Q: What does r²SCAN+rVV10+SOC give for a 2D sheet of Mo2SeTe3 [Pm, #6] (thickness of 2 layers)?
A: The density of states N(E) averaged over approximately E_F ± 0.2 eV is 0.225 states/eV per atom.

Q: What does PBEsol give for the (0001) surface of Pd3Te2 [R32] (7.9 Å film)?
A: The density of states N(E) averaged over approximately E_F ± 0.2 eV is 0.957 states/eV per atom.

Q: What does HSE06 give for Hf2Ni2Au [P4/mbm, #127]?
A: The density of states N(E) averaged over approximately E_F ± 0.2 eV is 0.293 states/eV per atom.

Task: estimate the vdW-DF-cx result for a (100) slab of SrRuGe3 [I4mm, #107] (13.3 Å thick).
Answer: density of states N(E) averaged over approximately E_F ± 0.2 eV 0.580 states/eV per atom

Q: What does r2SCAN give for the (110) surface of ScRhCoIn [F-43m] (4.4 Å film)?
A: The density of states N(E) averaged over approximately E_F ± 0.2 eV is 0.845 states/eV per atom.

Q: What does HSE06 give for a (11-20) slab of Ru2Ni2Cu3 [R3m, #160] (5.1 Å thick) (remark: doubtful: the cells may be in different spin or electronic states, so their differences needn't come from the stated change)?
A: The density of states N(E) averaged over approximately E_F ± 0.2 eV is 0.491 states/eV per atom.

Task: estimate the r2SCAN result for a (11-20)-oriented slab of CaLa2Ir (film thickness ~8 Å, plane indexed on the ordered lattice, Ba replacing the outermost Ca atoms).
Answer: density of states N(E) averaged over approximately E_F ± 0.2 eV 1.289 states/eV per atom

Task: estimate the HISS result for a (10-10) slab of Ti6N2O [P-31m, #162] (17.8 Å thick).
Answer: density of states N(E) averaged over approximately E_F ± 0.2 eV 0.332 states/eV per atom

Task: estimate the HISS result for a (100) slab of ZrPd6Au2 [C2/m, #12] (16.8 Å thick).
Answer: density of states N(E) averaged over approximately E_F ± 0.2 eV 0.241 states/eV per atom

Q: What does PBEsol give for the (100) surface of La3Si2C2 [I4/mmm] (5.7 Å film)?
A: The density of states N(E) averaged over approximately E_F ± 0.2 eV is 0.763 states/eV per atom.

Task: estimate the LDA result for Cu3InSe4 [I-42m, #121].
Answer: density of states N(E) averaged over approximately E_F ± 0.2 eV 0.637 states/eV per atom

Q: What does LDA give for a (110) slab of TaPt [P4/nmm, #129] (14.2 Å thick) (remark: doubtful)?
A: The density of states N(E) averaged over approximately E_F ± 0.2 eV is 0.658 states/eV per atom.

Q: What does PBEsol give for Fe4Co3PtNi2 [P4mm]?
A: The density of states N(E) averaged over approximately E_F ± 0.2 eV is 0.888 states/eV per atom, the spin polarisation of the electronic states near the Fermi level is -59.23 % and the maximum local spin moment is 2.787 μ_B.

Task: estimate the HSE06 result for a (001) slab of HfZr2Cr2N5 [C2/m, #12] (9.8 Å thick).
Answer: density of states N(E) averaged over approximately E_F ± 0.2 eV 0.144 states/eV per atom and spin polarisation of the electronic states near the Fermi level -9.86 %

Task: estimate the WC result for the (100) surface of BaAg2Zn2 [I4/mmm] (4.7 Å film) (remark: doubtful).
Answer: density of states N(E) averaged over approximately E_F ± 0.2 eV 0.474 states/eV per atom

Q: What does PBEsol give for the (11-20) surface of ZrNiCuAl [P-6m2] (4.1 Å film)?
A: The density of states N(E) averaged over approximately E_F ± 0.2 eV is 0.750 states/eV per atom.

Q: What does HSE06 give for MnPt7Ge2 [I4/mmm, #139]?
A: The density of states N(E) averaged over approximately E_F ± 0.2 eV is 0.376 states/eV per atom, the spin polarisation of the electronic states near the Fermi level is -10.46 % and the maximum local spin moment is 4.441 μ_B.

Task: estimate the LDA result for a (10-10) slab of Y2ZrIr3 [P6_3/mmc, #194] (9.8 Å thick).
Answer: density of states N(E) averaged over approximately E_F ± 0.2 eV 0.705 states/eV per atom

Q: What does r²SCAN+rVV10 give for a (11-20) slab of NiAgCu4Al2 [R3m, #160] (4.1 Å thick) (remark: doubtful)?
A: The density of states N(E) averaged over approximately E_F ± 0.2 eV is 0.356 states/eV per atom.

Task: estimate the HSEsol result for a (100) slab of CoAu2Zn5 [I4/mmm, #139] (5.9 Å thick).
Answer: density of states N(E) averaged over approximately E_F ± 0.2 eV 0.274 states/eV per atom

Q: What does r2SCAN give for a (100) slab of ScGeSe [P4/nmm, #129] (11.0 Å thick) (remark: doubtful)?
A: The density of states N(E) averaged over approximately E_F ± 0.2 eV is 0.292 states/eV per atom.

Q: What does LDA give for a (010) slab of WIrO4 [Cmmm, #65] (6.7 Å thick)?
A: The density of states N(E) averaged over approximately E_F ± 0.2 eV is 0.824 states/eV per atom.

Q: What does LDA give for a (110) slab of MgScZnIn [F-43m, #216] (7.2 Å thick)?
A: The density of states N(E) averaged over approximately E_F ± 0.2 eV is 0.615 states/eV per atom.

Task: estimate the r²SCAN+rVV10 result for a (10-10) slab of LuPdAl [P-62m, #189] (18.6 Å thick).
Answer: density of states N(E) averaged over approximately E_F ± 0.2 eV 0.621 states/eV per atom

Task: estimate the PBEsol result for a (001) film of Hf2Pd2Au (about 10 Å thick (on the ordered crystal's own axes), with Ag for the outermost Au).
Answer: density of states N(E) averaged over approximately E_F ± 0.2 eV 0.786 states/eV per atom

Task: estimate the r2SCAN result for a (001) slab of V3B3C [Cmcm, #63] (4.4 Å thick).
Answer: density of states N(E) averaged over approximately E_F ± 0.2 eV 0.514 states/eV per atom

Task: estimate the HSE06+D3(BJ) result for a 2D sheet of NbWSnS6 [Cm, #8] (thickness of 2 layers).
Answer: density of states N(E) averaged over approximately E_F ± 0.2 eV 0.278 states/eV per atom

Task: estimate the MGGAC result for a (001) slab of Zr3Sn [Cmcm, #63] (5.1 Å thick).
Answer: density of states N(E) averaged over approximately E_F ± 0.2 eV 1.087 states/eV per atom

Task: estimate the optPBE-vdW result for a (110) slab of WCr5 [C2/m, #12] (11.0 Å thick).
Answer: density of states N(E) averaged over approximately E_F ± 0.2 eV 1.025 states/eV per atom

Q: What does HSE06 give for Mg4Pd2Ag3 [P-3m1, #164]?
A: The density of states N(E) averaged over approximately E_F ± 0.2 eV is 0.299 states/eV per atom.

Task: estimate the r2SCAN result for a 2D sheet of Ti2CF2 MXene (thickness of 3 layers).
Answer: density of states N(E) averaged over approximately E_F ± 0.2 eV 0.353 states/eV per atom

Task: estimate the LDA result for the (010) surface of TiRu3P2 [Pmc21] (13.6 Å film) (remark: doubtful: the average over energy may be far from the value at the Fermi level itself, and can even change the other way).
Answer: density of states N(E) averaged over approximately E_F ± 0.2 eV 0.513 states/eV per atom